First-principles data

Calculations on Hg2WO4 in C2/c (at 300 K) with r2SCAN+rVV10 yield a median heat-carrier speed in the most thermally conductive direction of 1.8 km/s and a median τ_ph (heat carriers, highest-κ direction) of 17 ps.
With r2SCAN+rVV10, we obtain for Ba2Bi2O2Te3 in C2/m (at 600 K) a median heat-carrier speed in the most thermally conductive direction of 1.2 km/s and a median τ_ph (heat carriers, highest-κ direction) of 3.3 ps.